First-principles data

Calculations on the gas-phase reaction Zn(SiH3)Cl → Zn(SiH3) + Cl with a collision-limit estimate on ωB97M-V//PBE0-D3(BJ) (remark: not checked against measurements) yield a log10 of an upper bound on the high-pressure rate constant in s⁻¹ at 200 °C of -32.7, a log10 of an upper bound on the high-pressure rate constant in s⁻¹ at 300 °C of -24.0 and a log10 of an upper bound on the high-pressure rate constant in s⁻¹ at 400 °C of -17.9.
Calculations on the gas-phase reaction SiCpF3 → SiF3 + Cp with a collision-limit estimate on ωB97M-V//PBE0-D3(BJ) (remark: not checked against measurements) yield a log10 of an upper bound on the high-pressure rate constant in s⁻¹ at 200 °C of -18.7, a log10 of an upper bound on the high-pressure rate constant in s⁻¹ at 300 °C of -12.0 and a log10 of an upper bound on the high-pressure rate constant in s⁻¹ at 400 °C of -7.3.
With a collision-limit estimate on ωB97M(2)//PBE0-D3(BJ), we obtain for the gas-phase reaction Cu(hfac)2(NH3) → Cu(hfac)2 + NH3 (hfac: hexafluoroacetylacetonato) (remark: not checked against measurements) a log10 of an upper bound on the high-pressure rate constant in s⁻¹ at 200 °C of 9.7, a log10 of an upper bound on the high-pressure rate constant in s⁻¹ at 300 °C of 10.9 and a log10 of an upper bound on the high-pressure rate constant in s⁻¹ at 400 °C of 11.7.
With a collision-limit estimate on PBE0-D3(BJ), we obtain for the gas-phase reaction TeH(NMe2) → TeH + NMe2 (remark: not checked against measurements; spin-orbit coupling is treated only roughly) a log10 of an upper bound on the high-pressure rate constant in s⁻¹ at 200 °C of 0.6, a log10 of an upper bound on the high-pressure rate constant in s⁻¹ at 300 °C of 3.6 and a log10 of an upper bound on the high-pressure rate constant in s⁻¹ at 400 °C of 5.7.
Calculations on the gas-phase reaction Ru(MeCp)(dmpd) → Ru(dmpd) + MeCp (dmpd: 2,4-dimethylpentadienyl) with a collision-limit estimate on ωB97M(2)//PBE0-D3(BJ) (remark: not checked against measurements; far from the other functionals) yield a log10 of an upper bound on the high-pressure rate constant in s⁻¹ at 200 °C of -41.5, a log10 of an upper bound on the high-pressure rate constant in s⁻¹ at 300 °C of -30.5 and a log10 of an upper bound on the high-pressure rate constant in s⁻¹ at 400 °C of -22.8.
With a collision-limit estimate on CCSD(T)//PBE0-D3(BJ), we obtain for the gas-phase reaction BEt → B + Et (remark: not checked against measurements) a log10 of an upper bound on the high-pressure rate constant in s⁻¹ at 200 °C of -22.2, a log10 of an upper bound on the high-pressure rate constant in s⁻¹ at 300 °C of -15.3 and a log10 of an upper bound on the high-pressure rate constant in s⁻¹ at 400 °C of -10.5.
With a collision-limit estimate on PBE0-D3(BJ), we obtain for the gas-phase reaction Hf(NMe2)(OiPr)3 → Hf(NMe2)(OiPr)2 + OiPr (remark: not checked against measurements) a log10 of an upper bound on the high-pressure rate constant in s⁻¹ at 200 °C of -32.9, a log10 of an upper bound on the high-pressure rate constant in s⁻¹ at 300 °C of -23.6 and a log10 of an upper bound on the high-pressure rate constant in s⁻¹ at 400 °C of -17.1.
Calculations on the gas-phase reaction LaCp2(SiH3) → LaCp2 + SiH3 with a collision-limit estimate on PBE0-D3(BJ) (remark: not checked against measurements) yield a log10 of an upper bound on the high-pressure rate constant in s⁻¹ at 200 °C of -10.3, a log10 of an upper bound on the high-pressure rate constant in s⁻¹ at 300 °C of -5.5 and a log10 of an upper bound on the high-pressure rate constant in s⁻¹ at 400 °C of -2.2.
Calculations on the gas-phase reaction NiCl2(cod) → NiCl2 + cod (cod: 1,5-cyclooctadiene) with a collision-limit estimate on CCSD(T)//PBE0-D3(BJ) (remark: not checked against measurements; a ground state's spin is unsure; the program warned about an electronic state) yield a log10 of an upper bound on the high-pressure rate constant in s⁻¹ at 200 °C of 2.1, a log10 of an upper bound on the high-pressure rate constant in s⁻¹ at 300 °C of 4.9 and a log10 of an upper bound on the high-pressure rate constant in s⁻¹ at 400 °C of 6.8.
With a collision-limit estimate on PBE0-D3(BJ), we obtain for the gas-phase reaction CoCp(C2H4)(CO) → CoCp(CO) + C2H4 (remark: not checked against measurements) a log10 of an upper bound on the high-pressure rate constant in s⁻¹ at 200 °C of 9.6, a log10 of an upper bound on the high-pressure rate constant in s⁻¹ at 300 °C of 11.3 and a log10 of an upper bound on the high-pressure rate constant in s⁻¹ at 400 °C of 12.5.
With a collision-limit estimate on ωB97M-V//PBE0-D3(BJ), we obtain for the gas-phase reaction Zn(vinyl)2 → Zn(vinyl) + vinyl (remark: not checked against measurements) a log10 of an upper bound on the high-pressure rate constant in s⁻¹ at 200 °C of -18.9, a log10 of an upper bound on the high-pressure rate constant in s⁻¹ at 300 °C of -12.3 and a log10 of an upper bound on the high-pressure rate constant in s⁻¹ at 400 °C of -7.7.
Calculations on the gas-phase reaction Hf(allyl)(NMe2)3 → Hf(NMe2)3 + allyl with a collision-limit estimate on CCSD(T)//PBE0-D3(BJ) (remark: not checked against measurements; the program warned about an electronic state) yield a log10 of an upper bound on the high-pressure rate constant in s⁻¹ at 200 °C of -12.4, a log10 of an upper bound on the high-pressure rate constant in s⁻¹ at 300 °C of -6.8 and a log10 of an upper bound on the high-pressure rate constant in s⁻¹ at 400 °C of -3.0.